Computed values

HSE06//r2SCAN+rVV10 run on rearranged bare monoclinic ZrO2(001) after adsorption of 5.6 HCl/nm², removal of one surface atom as H2O(g), 1.07 nm² surface cell (remark: not checked against measurements; a rebuilt layer, which a real surface needn't reach; an upper bound) finished: minimum removal energy over the sites sampled, any ligands coming from the surface = 1.39 eV
RPBE//r2SCAN+rVV10 run on Cl/O/W(110) (14.2 Cl nm⁻² adsorbed after ½ ML O in threefold hollows with 2×1 order), removal of one surface atom as WO2Cl2(g), 1.13 nm² surface cell (remark: not checked against measurements; a rebuilt layer, which a real surface needn't reach; an upper bound) finished: minimum removal energy over the sites sampled, any ligands coming from the surface = -0.70 eV
r2SCAN+rVV10 run on initially bare (110)-oriented rutile GeO2 after a surface uptake of 5.6 × 10¹⁴ HF/cm², removal of one surface atom as GeF4(g), 1.07 nm² surface cell (remark: not checked against measurements; an upper bound; sensitive to the slab's thickness) finished: minimum removal energy over the sites sampled, any ligands coming from the surface = 5.33 eV
r2SCAN+rVV10 run on AlN(10-10) terminated by one OH per top Al and one H per top N, loaded with 6.5 HCl/nm², removal of one surface atom as AlCl3(g), 0.93 nm² surface cell (remark: not checked against measurements; a rebuilt layer, which a real surface needn't reach; an upper bound; the starting surface has a lower form) finished: minimum removal energy over the sites sampled, any ligands coming from the surface = 3.63 eV
r2SCAN+rVV10 run on fluorinated monoclinic HfO2(001), with 7.6 bridging F per nm², after adsorbing 3.8 HF per nm², removal of one surface atom as HfF4(g), 1.05 nm² cell (remark: not checked against measurements; an upper bound; the starting surface has a lower form) finished: minimum removal energy over the sites sampled, any ligands coming from the surface = 5.80 eV
rev-vdW-DF2//r2SCAN+rVV10 run on Au(100) surface carrying 8.9 adsorbed fluorine atoms per nm², with no termination before adsorption, removal of one surface atom as AuF(g), 1.34 nm² surface cell (remark: not checked against measurements; a rebuilt layer, which a real surface needn't reach; an upper bound) finished: minimum removal energy over the sites sampled, any ligands coming from the surface = 2.78 eV
r2SCAN+rVV10 run on Ru(10-10) surface carrying 6.5 adsorbed chlorine atoms per nm², with no termination before adsorption, removal of one surface atom as Ru(g), 0.92 nm² surface cell (remark: not checked against measurements; an upper bound; its electronic state is in doubt; r2SCAN+rVV10's magnetism here may be an artefact) finished: minimum removal energy over the sites sampled, any ligands coming from the surface = 7.57 eV
r2SCAN+rVV10 run on H/Si0.5Ge0.5(100)-p(2×2) (buckled dimers) at 6.5 H nm⁻², from the clean surface, removal of one surface atom as GeH4(g), 1.23 nm² surface cell (remark: not checked against measurements; an upper bound; one random arrangement of the alloy) finished: minimum removal energy over the sites sampled, any ligands coming from the surface = 5.36 eV
r2SCAN+rVV10 run on rearranged form of fluorinated α-Al2O3(1-102), with terminal F and bridging F, after adsorbing 6.6 HF per nm², removal of one surface atom as H2O(g), 1.22 nm² surface cell (remark: not checked against measurements; a rebuilt layer, which a real surface needn't reach; an upper bound) finished: minimum removal energy over the sites sampled, any ligands coming from the surface = 2.10 eV
RPBE//r2SCAN+rVV10 run on GaN(10-10), with one NH2 on each top Ga and one H on each top N, after replacing 4.1 NH2 per nm² by Cl, removal of one surface atom as GaCl3(g), 0.99 nm² cell (remark: not checked against measurements; an upper bound) finished: minimum removal energy over the sites sampled, any ligands coming from the surface = 7.08 eV
RPBE//r2SCAN+rVV10 run on restructured form of adsorbate-free C54-TiSi2(001) after adsorbing 5.1 N per nm², removal of one surface atom as Ti(g), 1.57 nm² surface cell (remark: not checked against measurements; a rebuilt layer, which a real surface needn't reach; an upper bound) finished: minimum removal energy over the sites sampled, any ligands coming from the surface = 6.97 eV
rev-vdW-DF2//r2SCAN+rVV10 run on initially bare Mo(211), after adsorbing 4.1 N per nm², removal of one surface atom as Mo(g), 0.97 nm² cell (remark: not checked against measurements; a rebuilt layer, which a real surface needn't reach; an upper bound; r2SCAN+rVV10's magnetism here may be an artefact) finished: minimum removal energy over the sites sampled, any ligands coming from the surface = 7.42 eV